adsorbate-free Ta(110) surface, ordered monolayer of the carboxylic acid C13H10O2 (R-COOH → RCOO* + ½ H2, R = biphenyl-4-yl), surface density 5.21 molecules per nm², 2 in each cell; BEEF-vdW on rev-vdW-DF2 geometries (remark: not checked against measurements; a carboxylate has bent over, and binds through its carbon too); average reaction energy per adsorbate (uncoated surface and gas as reference, negative = favourable): -2.38 eV
clean alpha-Al2O3 (0001), ordered monolayer of the phosphonic acid C11H26NO3P (R-PO(OH)2 → RPO3H* + H*, R = 11-aminoundecyl, H* on a surface anion), surface density 3.41 molecules per nm², 2 in each cell; optB88-vdW on rev-vdW-DF2 geometries (remark: not checked against measurements; protons moved, so the layer isn't quite the equation's product; includes a rearrangement of the surface); average reaction energy per adsorbate (uncoated surface and gas as reference, negative = favourable): -5.00 eV
clean (001) surface of monoclinic ZrO2, ordered monolayer of the carboxylic acid C11H5F17O2 (R-COOH → RCOO* + H*, R = 1H,1H,2H,2H-perfluorodecyl, H* on a surface anion), surface density 2.48 molecules per nm², 2 in each cell; optB88-vdW on rev-vdW-DF2 geometries (remark: not checked against measurements; the surface may rebuild to a lower form; includes a rearrangement of the surface); average reaction energy per adsorbate (uncoated surface and gas as reference, negative = favourable): -3.63 eV
bare Ag(111), ordered monolayer of the amine C4H11N (R-NH2 → RNH2*, R = butyl), 5.56 molecules per nm², 2 per cell; rev-vdW-DF2 (remark: not checked against measurements; not every molecule is bonded to the surface); average reaction energy per adsorbate (uncoated surface and gas as reference, negative = favourable): -0.81 eV; reaction energy per unit area relative to the uncoated surface and gas-phase molecules (negative = favorable): -4.5 eV/nm²
adsorbate-free Al(111) surface, ordered monolayer of the phosphonic acid C11H26NO3P (R-PO(OH)2 → RPO3H* + ½ H2, R = 11-aminoundecyl), surface density 3.63 molecules per nm², 1 in each cell; rev-vdW-DF2 (remark: not checked against measurements; a thicker slab binds a little more weakly); average reaction energy per adsorbate (uncoated surface and gas as reference, negative = favourable): -3.44 eV; reaction energy per unit area relative to the uncoated surface and gas-phase molecules (negative = favorable): -12.5 eV/nm²
pristine RuAl(110), ordered monolayer of the thiol C4H10S (R-SH → RS* + ½ H2, R = butyl), surface density 5.32 molecules per nm², 2 in each cell; r2SCAN+rVV10 on rev-vdW-DF2 geometries (remark: not checked against measurements; r2SCAN+rVV10's magnetism here may be an artefact); average reaction energy per adsorbate (uncoated surface and gas as reference, negative = favourable): -2.36 eV; surface work function prior to functionalisation: 4.81 eV
bare Rh(111), ordered monolayer of the phosphonic acid C2H7O3P (R-PO(OH)2 → RPO3H* + ½ H2, R = ethyl), 3.22 molecules per nm², 1 per cell; optB88-vdW on rev-vdW-DF2 geometries (remark: not checked against measurements); average reaction energy per adsorbate (uncoated surface and gas as reference, negative = favourable): -1.77 eV
hexagonal La2O3, clean (0001) surface, ordered monolayer of the phosphonic acid C12H27O3P (R-PO(OH)2 → RPO3H* + H*, R = dodecyl, H* on a surface anion), surface density 4.99 molecules per nm², 2 in each cell; optB88-vdW on rev-vdW-DF2 geometries (remark: not checked against measurements; protons moved, so the layer isn't quite the equation's product; includes a rearrangement of the surface); average reaction energy per adsorbate (uncoated surface and gas as reference, negative = favourable): -3.74 eV
bare WC(0001), ending in W, ordered monolayer of the carboxylic acid C19H38O2 (R-COOH → RCOO* + ½ H2, R = octadecyl), surface density 3.9 molecules per nm², 2 in each cell; optB88-vdW on rev-vdW-DF2 geometries (remark: not checked against measurements; a carboxylate has bent over, and binds through its carbon too); average reaction energy per adsorbate (uncoated surface and gas as reference, negative = favourable): -4.07 eV
bare NiAl(110), ordered monolayer of the carboxylic acid C12H24O2 (R-COOH → RCOO* + ½ H2, R = undecyl), 3.46 molecules per nm², 2 per cell; r2SCAN+rVV10 on rev-vdW-DF2 geometries (remark: not checked against measurements); average reaction energy per adsorbate (uncoated surface and gas as reference, negative = favourable): -2.29 eV; surface work function prior to functionalisation: 4.86 eV
adsorbate-free Ir(111) surface, ordered monolayer of the thiol C11H24S (R-SH → RS* + ½ H2, R = undecyl), surface density 5.24 molecules per nm², 1 in each cell; r2SCAN+rVV10 on rev-vdW-DF2 geometries (remark: not checked against measurements; a thicker slab probably binds a little more strongly); average reaction energy per adsorbate (uncoated surface and gas as reference, negative = favourable): -2.55 eV
monoclinic HfO2(001) hydroxylated to 7.6 bridging OH nm⁻², ordered monolayer of the aminosilane C16H37NSi (O-H* + R-SiMe2(NMe2) → O-SiMe2R* + HNMe2, R = dodecyl), surface density 2.53 molecules per nm², 2 in each cell; optB88-vdW on rev-vdW-DF2 geometries (remark: not checked against measurements); average reaction energy per adsorbate (uncoated surface and gas as reference, negative = favourable): -2.07 eV
bare tetragonal SrTiO3(001), SrO-ended, ordered monolayer of the phosphonic acid C6H7O3P (R-PO(OH)2 → RPO3H* + H*, R = phenyl, H* on a surface anion), surface density 3.3 molecules per nm², 1 in each cell; BEEF-vdW on rev-vdW-DF2 geometries (remark: not checked against measurements; protons moved, so the layer isn't quite the equation's product); average reaction energy per adsorbate (uncoated surface and gas as reference, negative = favourable): -2.75 eV
adsorbate-free Cu(100) surface, ordered monolayer of the phosphonic acid C12H24F3O3P (R-PO(OH)2 → RPO3H* + ½ H2, R = 12,12,12-trifluorododecyl), surface density 4.51 molecules per nm², 2 in each cell; BEEF-vdW on rev-vdW-DF2 geometries (remark: not checked against measurements); average reaction energy per adsorbate (uncoated surface and gas as reference, negative = favourable): -2.01 eV; surface work function prior to functionalisation: 4.73 eV
adsorbate-free Au(111) surface, ordered monolayer of the carboxylic acid C11H5F17O2 (R-COOH → RCOO* + ½ H2, R = 1H,1H,2H,2H-perfluorodecyl), surface density 3.43 molecules per nm², 1 in each cell; BEEF-vdW on rev-vdW-DF2 geometries (remark: not checked against measurements; without the herringbone reconstruction); average reaction energy per adsorbate (uncoated surface and gas as reference, negative = favourable): -0.35 eV; surface work function prior to functionalisation: 5.37 eV
bare Ti(0001), ordered monolayer of the amine C4H11N (R-NH2 → RNH2*, R = butyl), 4.49 molecules per nm², 1 per cell; rev-vdW-DF2 (remark: not checked against measurements; r2SCAN+rVV10's magnetism here may be an artefact; without spin, though the layer may be magnetic); average reaction energy per adsorbate (uncoated surface and gas as reference, negative = favourable): -1.35 eV; reaction energy per unit area relative to the uncoated surface and gas-phase molecules (negative = favorable): -6.1 eV/nm²
adsorbate-free rutile-type TiO2(110), ordered monolayer of the phosphonic acid C6H6F9O3P (R-PO(OH)2 → RPO3H* + H*, R = 1H,1H,2H,2H-perfluorohexyl, H* on a surface anion), surface density 3.49 molecules per nm², 2 in each cell; rev-vdW-DF2 (remark: not checked against measurements; sensitive to the slab's thickness; protons moved, so the layer isn't quite the equation's product); average reaction energy per adsorbate (uncoated surface and gas as reference, negative = favourable): -2.63 eV; reaction energy per unit area relative to the uncoated surface and gas-phase molecules (negative = favorable): -9.2 eV/nm²
pristine TiN(100), ordered monolayer of the phosphonic acid C12H24F3O3P (R-PO(OH)2 → RPO3H* + ½ H2, R = 12,12,12-trifluorododecyl), surface density 4.48 molecules per nm², 2 in each cell; optB88-vdW on rev-vdW-DF2 geometries (remark: not checked against measurements); average reaction energy per adsorbate (uncoated surface and gas as reference, negative = favourable): -4.66 eV
4H-SiC(0001), with one OH on each top Si atom, ordered monolayer of the aminosilane C15H33NSi (O-H* + R-SiMe2(NMe2) → O-SiMe2R* + HNMe2, R = undec-10-enyl), 3.05 molecules per nm², 1 per cell; optB88-vdW on rev-vdW-DF2 geometries (remark: not checked against measurements; on the hexagonally stacked one of this polytype's two terraces; the reference surface relaxed to a lower form); average reaction energy per adsorbate (uncoated surface and gas as reference, negative = favourable): -1.34 eV
(0001) surface of β-Si3N4 with OH and NH coverages of 6.0 and 6.0 nm⁻², ordered monolayer of the silanetriol C11H24O3Si (O-H* + R-Si(OH)3 → O-Si(OH)2R* + H2O, R = undec-10-enyl), surface density 4 molecules per nm², 2 in each cell; r2SCAN+rVV10 on rev-vdW-DF2 geometries (remark: not checked against measurements; the silanes aren't cross-linked; the uncoated surface has a lower, rebuilt form); average reaction energy per adsorbate (uncoated surface and gas as reference, negative = favourable): -1.08 eV
adsorbate-free rutile-type SnO2(110), ordered monolayer of the phosphonic acid C11H25O4P (R-PO(OH)2 → RPO3H* + H*, R = 11-hydroxyundecyl, H* on a surface anion), surface density 2.33 molecules per nm², 1 in each cell; r2SCAN+rVV10 on rev-vdW-DF2 geometries (remark: not checked against measurements; sensitive to the slab's thickness; protons moved, so the layer isn't quite the equation's product); average reaction energy per adsorbate (uncoated surface and gas as reference, negative = favourable): -5.15 eV
bare Co(0001), ordered monolayer of the carboxylic acid C13H23F3O2 (R-COOH → RCOO* + ½ H2, R = 12,12,12-trifluorododecyl), 3.81 molecules per nm², 1 per cell; r2SCAN+rVV10 on rev-vdW-DF2 geometries (remark: not checked against measurements); average reaction energy per adsorbate (uncoated surface and gas as reference, negative = favourable): -2.04 eV; surface work function prior to functionalisation: 5.12 eV
adsorbate-free Ni(111) surface, ordered monolayer of the carboxylic acid C13H26O2 (R-COOH → RCOO* + ½ H2, R = dodecyl), surface density 5.5 molecules per nm², 2 in each cell; BEEF-vdW on rev-vdW-DF2 geometries (remark: not checked against measurements); average reaction energy per adsorbate (uncoated surface and gas as reference, negative = favourable): -1.19 eV; surface work function prior to functionalisation: 5.28 eV
bare AlN(10-10), ordered monolayer of the phosphonic acid C11H26NO3P (R-PO(OH)2 → RPO3H* + H*, R = 11-aminoundecyl, H* on a surface anion), 2.59 molecules per nm², 2 per cell; BEEF-vdW on rev-vdW-DF2 geometries (remark: not checked against measurements; protons moved, so the layer isn't quite the equation's product); average reaction energy per adsorbate (uncoated surface and gas as reference, negative = favourable): -6.89 eV
pristine MgO(100), ordered monolayer of the phosphonic acid C6H7O3P (R-PO(OH)2 → RPO3H* + H*, R = phenyl, H* on a surface anion), surface density 3.79 molecules per nm², 2 in each cell; r2SCAN+rVV10 on rev-vdW-DF2 geometries (remark: not checked against measurements; protons moved, so the layer isn't quite the equation's product; the molecules pull a cation off the surface, and may etch it); average reaction energy per adsorbate (uncoated surface and gas as reference, negative = favourable): -3.12 eV
bare CoSi2(111), ending in a Si-Co-Si trilayer, ordered monolayer of the amine C18H39N (R-NH2 → RNH2*, R = octadecyl), surface density 3.28 molecules per nm², 2 in each cell; r2SCAN+rVV10 on rev-vdW-DF2 geometries (remark: not checked against measurements); average reaction energy per adsorbate (uncoated surface and gas as reference, negative = favourable): -2.42 eV; surface work function prior to functionalisation: 5.34 eV
pristine GaN(10-10), ordered monolayer of the thiol C4H10S (R-SH → RS* + H*, R = butyl, H* on a surface anion), surface density 2.43 molecules per nm², 2 in each cell; BEEF-vdW on rev-vdW-DF2 geometries (remark: not checked against measurements); average reaction energy per adsorbate (uncoated surface and gas as reference, negative = favourable): -2.69 eV
adsorbate-free Re(0001) surface, ordered monolayer of the thiol C6H6S (R-SH → RS* + ½ H2, R = phenyl), surface density 4.36 molecules per nm², 2 in each cell; BEEF-vdW on rev-vdW-DF2 geometries (remark: not checked against measurements); average reaction energy per adsorbate (uncoated surface and gas as reference, negative = favourable): -1.74 eV; surface work function prior to functionalisation: 5.23 eV
H-terminated diamond(111), with one H on each top C atom, ordered monolayer of the alkene C14H28 (C-H* + R-CH=CH2 → C-CH2CH2R*, R = dodecyl), surface density 5.21 molecules per nm², 2 in each cell; r2SCAN+rVV10 on rev-vdW-DF2 geometries (remark: not checked against measurements); average reaction energy per adsorbate (uncoated surface and gas as reference, negative = favourable): -1.38 eV
adsorbate-free W(110) surface, ordered monolayer of the alcohol C10H5F17O (R-OH → RO* + ½ H2, R = 1H,1H,2H,2H-perfluorodecyl), surface density 2.36 molecules per nm², 1 in each cell; optB88-vdW on rev-vdW-DF2 geometries (remark: not checked against measurements); average reaction energy per adsorbate (uncoated surface and gas as reference, negative = favourable): -2.73 eV
adsorbate-free Pt(111) surface, ordered monolayer of the phosphonic acid C11H26NO3P (R-PO(OH)2 → RPO3H* + ½ H2, R = 11-aminoundecyl), surface density 5 molecules per nm², 1 in each cell; BEEF-vdW on rev-vdW-DF2 geometries (remark: not checked against measurements; includes a rearrangement of the surface); average reaction energy per adsorbate (uncoated surface and gas as reference, negative = favourable): -0.85 eV
bare Pd(111), ordered monolayer of the phosphonic acid C10H6F17O3P (R-PO(OH)2 → RPO3H* + ½ H2, R = 1H,1H,2H,2H-perfluorodecyl), 3.05 molecules per nm², 1 per cell; rev-vdW-DF2 (remark: not checked against measurements; r2SCAN+rVV10's magnetism here may be an artefact); average reaction energy per adsorbate (uncoated surface and gas as reference, negative = favourable): -1.60 eV; reaction energy per unit area relative to the uncoated surface and gas-phase molecules (negative = favorable): -4.9 eV/nm²; surface work function prior to functionalisation: 5.57 eV